Calculated properties

With LDA, we obtain for SrCd2InSn (Fmm2, orthorhombic) a calculated VBM–CBM gap of 0.00 eV.
With PBEsol, we obtain for FeCoSi2 (C2/m, monoclinic) an average volume per atom of 10.3 Å³/atom.
With PET-OMAD-S (machine-learned potential), we obtain for Zn2Hg2SSeTe2 (Cmm2, orthorhombic) a lowest zone-center optical phonon frequency (negative if imaginary) of 10.23 cm⁻¹.
Calculations on Sr2Cd4AlInSi2 (C2, monoclinic) with HSE12 yield a calculated VBM–CBM gap of 0.00 eV.
Measurements on BaCO3 (aragonite type, Pnma) find a refractive index of 1.62 (average over the principal directions). With HSE06+BSE, we obtain for BaCO3 (Imm2, orthorhombic) a lowest direct exciton binding energy of 2.217 eV and a refractive index n at 589 nm with electron-hole interaction of 1.755.
Calculations on NbV3Ni2 (Fmm2, orthorhombic) with PET-OMat-S (machine-learned potential) (remark: without LO-TO splitting) yield a maximum zone-center phonon frequency (no LO-TO splitting) of 368 cm⁻¹.
With r2SCAN, we obtain for Cs2V2TeSSe4 (P1, triclinic) a ΔH_f of -0.97 eV atom⁻¹.
With HSEsol+SOC, we obtain for Ti3Pt (Pm-3n) (+1% biaxial strain in the (111) plane) a DOS within ~0.2 eV of E_F of 0.829 states/eV per atom, an E(ε) − E(0) of 1.762 meV/atom and an average in-plane stress (tensile positive) of 1.840 GPa.
Calculations on BNbO4 (I41/amd) with PBEsol yield a calculated lowest direct band-gap energy E_dir of 2.780 eV.
Calculations on cubic spinel CdIn2O4 (+2.4% biaxial strain in the (111) plane) with HSE06 yield a lowest zone-center optical phonon frequency (negative if imaginary) of 88.39 cm⁻¹.
Calculations on Cs2AuSb (Cmcm, orthorhombic) with PBEsol yield a hole effective mass (harmonic mean over directions) of 1.049 mₑ, a Hill-averaged shear modulus G_H of 4.87 GPa, an E_VRH of 13.12 GPa, a ν_H of 0.347, a longitudinal sound velocity v_l (polycrystalline) of 1.856 km/s and a transverse acoustic velocity v_T in polycrystalline form of 0.899 km/s.
With AM05, we obtain for Hf2ZrS6 (Cm, monoclinic) (+2% uniaxial strain along [100], other dimensions held) a calculated lowest direct band-gap energy E_dir of 1.097 eV.